DFT results

| Compound | Case | Method | Remark | Result |
|---|---|---|---|---|
| Mo–H bond scission of MoH* to Mo* + H* over Mo(110) | - | r2SCAN+rVV10//rev-vdW-DF2 | this method puts whole depositions too far uphill | reaction energy with each species adsorbed separately -0.17 eV |
| t-zirconia | K<sub>i</sub> | G₀W₀@r2SCAN + r2SCAN relaxation energies | a lower state may be missing; the carriers may be the host's own; the host's gap may be too narrow; the carriers probably lie mostly on the host's atoms; not converged with the cell's size; not checked against measurements | (+1/0) charge transition level above the VBM 5.17 eV |
| interstitial Na in amorphous Ta<sub>50</sub>N<sub>32</sub>O<sub>18</sub> | relaxation started from the biggest holes in the network, averaged over sites | RPBE on r2SCAN geometries | not checked against measurements; a learned potential made the glass; the glass settled further at some sites | incorporation energy with respect to bulk Na -0.50 eV |
| the gas-phase dissociative electron attachment e⁻ + CdMe2 → CdMe⁻ + CH3 | - | CCSD(T)//ωB97X-D3(BJ) | not checked against measurements | thermochemical threshold at 0 K 1.69 eV |
| a-HfO<sub>2</sub> with a surface OH coverage of 6.7 per nm² | reaction O-H* + Hf(NMe2)4 → O-Hf(NMe2)3* + HNMe2 (Hf(NMe2)4 = tetrakis(dimethylamido)hafnium) at a full inhibitor layer of butylphosphonic acid (bound by BuPO3H2 + OH* → PC4H10O3* + H2O; 3.3 per nm²), less one molecule per cell,, surface cell area 1.19 nm², p = 10 Pa | transition-state theory on rev-vdW-DF2//r2SCAN+rVV10 | not checked against measurements; one patch of a glass that a learned potential made; with estimated vibrations | activation energy for reaction out of the adsorbed state from the Arrhenius equation at 250 °C 0.22 eV; log10 of the first-order rate constant for reaction of the adsorbed species, in s⁻¹, at 250 °C 6.5; decadic logarithm of the reaction probability per incident molecule at 250 °C -4.3 |
| near-interface Ge dangling bond with two Si and one Ge back-bonds at SiO<sub>2</sub> on strain-relaxed Si<sub>0.25</sub>Ge<sub>0.75</sub>(001) | located in Si<sub>0.25</sub>Ge<sub>0.75</sub>, interface 1 at a distance of 0.9 Å | r2SCAN meta-GGA | one site in one model; the same calculation in HSE06 failed its lab check on Si and SiC | energy of the 0/-1 transition level relative to the valence-band edge of Si<sub>0.25</sub>Ge<sub>0.75</sub> 0.01 eV |
| SiH<sub>3</sub>N(CH<sub>3</sub>)<sub>2</sub> dissociation into N(CH<sub>3</sub>)<sub>2</sub> and SiH<sub>3</sub> on the Si-terminated (011) surface of IrSi (lattice axes b < a < c) | - | rev-vdW-DF2 | not checked against measurements; a pose with a barely broken bond is lower | reaction energy with each species adsorbed separately -0.81 eV |
| pristine Cu(111) | tetrakis(tert-butoxo)hafnium adsorbed on a full inhibitor layer of pyridine (bound by pyridine → C5H4N* + ½ H2; 4.7 per nm²), less one molecule per cell,, surface cell area 1.48 nm², p = 10 Pa | transition-state theory on optB88-vdW//r2SCAN+rVV10 | not checked against measurements; with estimated vibrations | log10(θ) at adsorption-desorption equilibrium for the intact molecule, 250 °C, reactions ignored -5.8 |
| Si(110) slab with one H adsorbed on each Si atom of the top layer | B2H6 adsorbed, surface cell area 1.25 nm², p = 10 Pa | transition-state theory on optB88-vdW//r2SCAN+rVV10 | not checked against measurements | log10(θ) at adsorption-desorption equilibrium for the intact molecule, 250 °C, reactions ignored -8.1 |
| La-substituted polar orthorhombic Hf<sub>0.5</sub>Zr<sub>0.5</sub>O<sub>2</sub> with La on 6.25% of cation sites and 1.56% of the O sites vacant to compensate it | coherent with the (001) plane of the polar phase at +3% biaxial strain, in its own most stable orientation, one SQS supercell (Hf<sub>15</sub>Zr<sub>15</sub>La<sub>2</sub>O<sub>63</sub>) | r2SCAN+rVV10 | - | effective coordination number of O 3.2; average first-shell bond length of O 2.148 Å |
| InGaZnO<sub>4</sub> (amorphous, bare surface) | reaction NH3 → NH2* + H* (dissociative adsorption), A<sub>cell</sub> = 1.16 nm² | transition-state theory on r2SCAN+rVV10 | this method missed its lab check on barriers; one patch of a glass that a learned potential made | base-10 logarithm of the forward reaction rate constant (s⁻¹) from the adsorbed complex at 100 °C 2.0; base-10 logarithm of the forward reaction rate constant (s⁻¹) from the adsorbed complex at 200 °C 4.3; base-10 logarithm of the forward reaction rate constant (s⁻¹) from the adsorbed complex at 300 °C 5.7; base-10 logarithm of the forward reaction rate constant (s⁻¹) from the adsorbed complex at 400 °C 6.8 |
| single Ag atom on freestanding pristine monolayer GaS | - | RPBE on r2SCAN+rVV10 geometries | not checked against measurements | activation energy for penetration of the sheet from the site where it lands 1.66 eV |
| gas-phase dissociative electron attachment e⁻ + Nb(NtBu)H3 → NbH3 + NtBu⁻ | - | CCSD(T)//ωB97X-D3(BJ) | not checked against measurements; some of this molecule's thresholds have a large triples correction; a structure keeps a stray imaginary mode | thermochemical threshold at 0 K 6.01 eV |
| 1L MoS<sub>2</sub>, adsorbed fluorine at an areal density of 1.4 atoms/nm² | reaction F(g) → F(surface), 1.40 nm² slab cell | HSE06//r2SCAN+rVV10 | not checked against measurements | mean reaction energy between zero coverage and this coverage -1.49 eV |
| benzene adsorbed on bare monoclinic WO3(001) | adsorbed without dissociation, 0.92/nm² | RPBE-D3//r2SCAN+rVV10 | - | E<sub>ads</sub> (negative for stable adsorption) -0.62 eV |
| OH adsorbed on Ir(111) | slab cell with a surface area of 1.03 nm² | RPBE//rev-vdW-DF2 | a forced packing, past saturation | adlayer formation energy per adsorbate at 16.5/nm², with gaseous H<sub>2</sub>O and H<sub>2</sub> as reference states 0.74 eV |